free-standing (001) slab of tetragonal (P42/nmc) Hf0.5Zr0.5O2 with 6 cation layers, indexed with a = 3.6 Å, b = 3.6 Å, c = 5.2 Å, Hf and Zr on alternating planes, each surface with 2 NH in place of O per 26 Å² by one-shot HSE06 on r²SCAN+rVV10 orbitals and geometries (remark: not checked against measurements; it may have no barrier to the lower form; sensitive to the arrangement of H; only metastable; the k-mesh can miss a band edge) -> ionisation energy (mean of both faces) 5.05 eV, electron affinity referenced to the mean vacuum level of the two surfaces 1.33 eV, calculated band gap Eg (counting any surface states) 3.72 eV